First-principles data

compound & case & method & remark & shortest bond from adsorbate Ga to surface Ge [Å] & largest change in C-H bond length on adsorption [Å] & largest change in Ga-C bond length on adsorption [Å] & largest change in C-C bond length on adsorption [Å] \\
\hline
GaEt3 adsorbed on bare Si0.5Ge0.5(100), with buckled dimers (p(2×2)) & molecular adsorption, coverage 0.82 nm⁻² & r2SCAN+rVV10 & one random arrangement of the alloy; at best metastable, as a reacted form is lower in r2SCAN+rVV10 & 2.60 & 0.082 & 0.073 & -0.044 \\